Simulation summary

1. wurtzite aluminum nitride in P6<sub>3</sub>mc, v<sub>Al</sub>–Zn<sub>Al</sub> center, μ<sub>tot</sub>(q = 0) = 2 μB, μ<sub>tot</sub>(q = -1) = 3 μB: r2SCAN (remark: the spin is unsure; may be a broken-symmetry spin state; such barriers missed their lab check, and real ones can be far lower) classical h⁺ capture barrier (CCD curve crossing, q<sub>initial</sub> = -1) 0.16 eV, Marcus activation energy for hole capture by the defect in charge state -1 0.14 eV
2. HfZrO<sub>4</sub> (HZO) in Pc, Cr<sub>Hf</sub>, μ<sub>tot</sub>(q = 0) = 2 μB, μ<sub>tot</sub>(q = -1) = 3 μB: r2SCAN (remark: the host also self-traps holes; from an extrapolated curve; such barriers missed their lab check, and real ones can be far lower) classical h⁺ capture barrier (CCD curve crossing, q<sub>initial</sub> = -1) 0.03 eV
3. sapphire (alumina), W<sub>Al</sub>, μ<sub>tot</sub>(q = -1) = 2 μB, μ<sub>tot</sub>(q = -2) = 1 μB: HISS (remark: one charge is never the lowest (negative U); a lower state was found; such barriers missed their lab check, and real ones can be far lower) electron capture barrier E<sub>b</sub> (classical, CCD, initial charge state q = -1) 0.20 eV
4. monoclinic hafnium oxide, v<sub>O</sub>–Si<sub>Hf</sub> center, 3-fold Hf-coordinated O site, mean distance 2.08 Å, total magnetic moment 0 μB for q = +2 and 1 μB for q = +1: HISS (remark: one charge is never the lowest (negative U); from an extrapolated curve; such barriers missed their lab check, and real ones can be far lower) electron capture barrier E<sub>b</sub> (classical, CCD, initial charge state q = +2) 0.02 eV
5. anatase titanium dioxide, Cu<sub>Ti</sub>, μ<sub>tot</sub>(q = 0) = 3 μB, μ<sub>tot</sub>(q = -1) = 2 μB: HSE06 (remark: the same atoms are lower as another defect; the host also self-traps holes; from an extrapolated curve; such barriers missed their lab check, and real ones can be far lower) classical h⁺ capture barrier (CCD curve crossing, q<sub>initial</sub> = -1) 0.02 eV, Marcus activation energy for hole capture by the defect in charge state -1 0.02 eV
6. beta-silicon nitride in P6<sub>3</sub>/m, Ti<sub>Si</sub>–C<sub>Si</sub> center, spin magnetic moments of 0 and 1 μB in charge states -2 and -3, respectively, metastable in charge state -2: HISS (remark: it has rearranged away from the named sites; such barriers missed their lab check, and real ones can be far lower) electron capture barrier E<sub>b</sub> (classical, CCD, initial charge state q = -2) 0.49 eV, ΔE<sub>b</sub> for e⁻ capture (Marcus), initial charge state -2 0.49 eV
7. β-Ga2O3 in C2/m, Be on Ga's site next to a vacancy of O, on the Ga site with 6 O neighbours at a mean 2.00 Å and the O site with 3 Ga neighbours at a mean 1.87 Å, net spin 1 μB at charge 0 and 0 μB at charge -1, in a metastable form at charge 0: DD-r2SCAN (remark: one charge is never the lowest (negative U); the host also self-traps holes; such barriers missed their lab check, and real ones can be far lower) classical h⁺ capture barrier (CCD curve crossing, q<sub>initial</sub> = -1) 0.89 eV, Marcus activation energy for hole capture by the defect in charge state -1 0.50 eV
8. diamond cubic Si in Fd-3m, S on Si's site next to Te on Si's site, net spin 1 μB at charge +1 and 0 μB at charge 0: HISS (remark: depends on the cell's size; from an extrapolated curve; such barriers missed their lab check, and real ones can be far lower) electron capture barrier E<sub>b</sub> (classical, CCD, initial charge state q = +1) 0.16 eV
9. diamond-cubic germanium, Pd<sub>Ge</sub>, μ<sub>tot</sub>(q = 0) = 0 μB, μ<sub>tot</sub>(q = -1) = 1 μB: HSE06 (remark: the spin is unsure; the carrier changes its orbital on the way; from an extrapolated curve; such barriers missed their lab check, and real ones can be far lower) electron capture barrier E<sub>b</sub> (classical, CCD, initial charge state q = 0) 0.26 eV
10. rutile tin dioxide, Rh<sub>Sn</sub>, μ<sub>tot</sub>(q = +1) = 2 μB, μ<sub>tot</sub>(q = 0) = 1 μB: r2SCAN (remark: such barriers missed their lab check, and real ones can be far lower) electron capture barrier E<sub>b</sub> (classical, CCD, initial charge state q = +1) 0.21 eV, ΔE<sub>b</sub> for e⁻ capture (Marcus), initial charge state +1 0.23 eV, classical h⁺ capture barrier (CCD curve crossing, q<sub>initial</sub> = 0) 0.00 eV, Marcus activation energy for hole capture by the defect in charge state 0 0.00 eV
11. InGaZnO<sub>4</sub> (IGZO) in P2/m, F<sub>i</sub>–F<sub>i</sub> center, ordered cation arrangement, net magnetization 0 μB (q = 0), 1 μB (q = -1), local-minimum rather than ground-state structure for q = 0: r2SCAN (remark: it has rearranged away from the named sites; one charge is never the lowest (negative U); one vibration describes it poorly; such barriers missed their lab check, and real ones can be far lower) electron capture barrier E<sub>b</sub> (classical, CCD, initial charge state q = 0) 1.47 eV
12. monoclinic ZrO2 in P21/c, interstitial N, net spin 0 μB at charge +3 and 1 μB at charge +2: DD-r2SCAN (remark: the host also self-traps holes; such barriers missed their lab check, and real ones can be far lower) classical h⁺ capture barrier (CCD curve crossing, q<sub>initial</sub> = +2) 0.00 eV, Marcus activation energy for hole capture by the defect in charge state +2 0.00 eV
13. zinc-blende gallium arsenide in F-43m, H<sub>i</sub>–N<sub>As</sub> center, μ<sub>tot</sub>(q = +1) = 0 μB, μ<sub>tot</sub>(q = 0) = 1 μB: HSE06 (remark: such barriers missed their lab check, and real ones can be far lower) electron capture barrier E<sub>b</sub> (classical, CCD, initial charge state q = +1) 0.00 eV, ΔE<sub>b</sub> for e⁻ capture (Marcus), initial charge state +1 0.00 eV, classical h⁺ capture barrier (CCD curve crossing, q<sub>initial</sub> = 0) 0.26 eV, Marcus activation energy for hole capture by the defect in charge state 0 0.24 eV
14. 3C-SiC in F-43m, Fe on Si's site, net spin 4 μB at charge 0 and 5 μB at charge -1: HSE06 (remark: such barriers missed their lab check, and real ones can be far lower) electron capture barrier E<sub>b</sub> (classical, CCD, initial charge state q = 0) 0.72 eV, ΔE<sub>b</sub> for e⁻ capture (Marcus), initial charge state 0 0.84 eV, Marcus activation energy for hole capture by the defect in charge state -1 0.41 eV
15. bixbyite indium oxide, v<sub>In</sub>–Ga<sub>In</sub> center, at In sites with 6 O neighbors (average 2.19 Å) and 6 O neighbors (average 2.19 Å), spin moment 2 μB in the +1 charge state and 1 μB in the 0 charge state: HISS (remark: the same atoms are lower as another defect; such barriers missed their lab check, and real ones can be far lower) electron capture barrier E<sub>b</sub> (classical, CCD, initial charge state q = +1) 0.16 eV, ΔE<sub>b</sub> for e⁻ capture (Marcus), initial charge state +1 0.18 eV
16. C-type yttrium oxide, Fe<sub>Y</sub>, 6-fold O-coordinated Y site, mean distance 2.28 Å, total magnetic moment 4 μB for q = +1 and 5 μB for q = 0: HSE06 (remark: the host also self-traps holes; such barriers missed their lab check, and real ones can be far lower) classical h⁺ capture barrier (CCD curve crossing, q<sub>initial</sub> = 0) 0.01 eV, Marcus activation energy for hole capture by the defect in charge state 0 0.02 eV
17. hexagonal lanthanum oxide, Sr<sub>La</sub>, μ<sub>tot</sub>(q = +1) = 2 μB, μ<sub>tot</sub>(q = 0) = 1 μB: HISS (remark: the same atoms are lower as another defect; the host also self-traps holes; such barriers missed their lab check, and real ones can be far lower) classical h⁺ capture barrier (CCD curve crossing, q<sub>initial</sub> = 0) 0.01 eV, Marcus activation energy for hole capture by the defect in charge state 0 0.01 eV
18. wurtzite GaN in P63mc, Mg on Ga's site next to a vacancy of Ga, net spin 0 μB at charge 0 and 1 μB at charge -1, in a metastable form at charge -1: r2SCAN (remark: the spin is unsure; a lower electronic state was found; such barriers missed their lab check, and real ones can be far lower) electron capture barrier E<sub>b</sub> (classical, CCD, initial charge state q = 0) 0.01 eV, ΔE<sub>b</sub> for e⁻ capture (Marcus), initial charge state 0 0.02 eV, classical h⁺ capture barrier (CCD curve crossing, q<sub>initial</sub> = -1) 0.14 eV, Marcus activation energy for hole capture by the defect in charge state -1 0.05 eV
19. wurtzite zinc oxide in P6<sub>3</sub>mc, Sb<sub>Zn</sub>, spin magnetic moments of 0 and 1 μB in charge states +3 and +2, respectively, metastable in charge state +2: r2SCAN (remark: one charge is never the lowest (negative U); from an extrapolated curve; such barriers missed their lab check, and real ones can be far lower) electron capture barrier E<sub>b</sub> (classical, CCD, initial charge state q = +3) 0.00 eV, ΔE<sub>b</sub> for e⁻ capture (Marcus), initial charge state +3 0.01 eV, Marcus activation energy for hole capture by the defect in charge state +2 0.01 eV
20. zinc-blende gallium antimonide, Ni<sub>Ga</sub>, μ<sub>tot</sub>(q = -1) = 2 μB, μ<sub>tot</sub>(q = -2) = 1 μB: HISS (remark: from an extrapolated curve; such barriers missed their lab check, and real ones can be far lower) classical h⁺ capture barrier (CCD curve crossing, q<sub>initial</sub> = -2) 0.52 eV
21. sphalerite (zinc sulfide), Ti<sub>Zn</sub>, μ<sub>tot</sub>(q = +1) = 1 μB, μ<sub>tot</sub>(q = 0) = 2 μB: DD-r2SCAN (remark: such barriers missed their lab check, and real ones can be far lower) electron capture barrier E<sub>b</sub> (classical, CCD, initial charge state q = +1) 1.68 eV, ΔE<sub>b</sub> for e⁻ capture (Marcus), initial charge state +1 1.45 eV, classical h⁺ capture barrier (CCD curve crossing, q<sub>initial</sub> = 0) 1.69 eV, Marcus activation energy for hole capture by the defect in charge state 0 1.57 eV
22. zinc-blende ZnSe, Pb<sub>Zn</sub>, μ<sub>tot</sub>(q = +1) = 1 μB, μ<sub>tot</sub>(q = 0) = 0 μB: r2SCAN (remark: from an extrapolated curve; such barriers missed their lab check, and real ones can be far lower) electron capture barrier E<sub>b</sub> (classical, CCD, initial charge state q = +1) 0.79 eV
23. tetragonal strontium titanate in I4/mcm, Re<sub>Ti</sub>, μ<sub>tot</sub>(q = +2) = 1 μB, μ<sub>tot</sub>(q = +1) = 2 μB: HSE06 (remark: the carrier changes its orbital on the way; depends on the cell's size; may include a distortion of the host itself; from an extrapolated curve; such barriers missed their lab check, and real ones can be far lower) electron capture barrier E<sub>b</sub> (classical, CCD, initial charge state q = +2) 0.00 eV, classical h⁺ capture barrier (CCD curve crossing, q<sub>initial</sub> = +1) 0.52 eV
24. zinc-blende indium phosphide in F-43m, Nb<sub>In</sub>, μ<sub>tot</sub>(q = +1) = 1 μB, μ<sub>tot</sub>(q = 0) = 2 μB: r2SCAN (remark: such barriers missed their lab check, and real ones can be far lower) electron capture barrier E<sub>b</sub> (classical, CCD, initial charge state q = +1) 0.42 eV, ΔE<sub>b</sub> for e⁻ capture (Marcus), initial charge state +1 0.41 eV, Marcus activation energy for hole capture by the defect in charge state 0 0.23 eV